At the MACE-MPA-0 (machine-learned potential) level, GaNaH in R-3m shows a ΔEf of -0.17 eV per atom. At the BEEF-vdW level, La2CCl in R-3m shows a ΔEf of -1.14 eV per atom. At the DFT (r2SCAN) level, Mo3TaCN in Cm shows a ΔEf of -0.31 eV per atom. At the PBEsol+D3(BJ) level, NaSbTe2 in R3m (remark: doubtful: it includes the strain energy of another functional's geometry) shows a ΔEf of -0.38 eV per atom. According to DFT (PBEsol), Zn5Se3Te2 in Imm2 has a ΔEf of -0.55 eV per atom. At the SevenNet-0 (machine-learned potential) level, GaPtSi in P4/nmm (remark: doubtful: it relaxed to a cell whose proportions differ from the given one's by over 8%) shows a ΔEf of -0.59 eV per atom. At the DFT (PBEsol) level, CuRh2Mo in Pmmm shows a ΔEf of -0.12 eV per atom. At the PET-OMAD-S (machine-learned potential) level, V2TiCN2 in I4mm shows a ΔEf of -1.23 eV per atom. According to DFT (PBEsol), CaAg2GeS4 in I222 has a ΔEf of -0.71 eV per atom. According to PET-OMAD-S (machine-learned potential), SnIn3Ca2 in Cm has a ΔEf of -0.46 eV per atom. At the DFT (PBEsol) level, SnO2 in Pbca shows a ΔEf of -1.63 eV per atom. Experimentally, SnO2 (cassiterite, P42/mnm) has a formation enthalpy of -581 kJ/mol (298 K). According to DFT (PBEsol), Zn2CdCaS4 in Amm2 has a ΔEf of -0.99 eV per atom. According to DFT (PBEsol), HgBeMg2S4 in R3m has a ΔEf of -0.94 eV per atom. At the DFT (r2SCAN) level, CuPtTi in P-6m2 shows a ΔEf of -0.53 eV per atom. According to hybrid DFT (HSE06), ZrHf3CN3 in Immm (remark: doubtful: it includes the strain energy of another functional's geometry) has a ΔEf of -1.65 eV per atom. At the PET-OMAD-S (machine-learned potential) level, MgBeGe2As4 in I-42m shows a ΔEf of -0.15 eV per atom.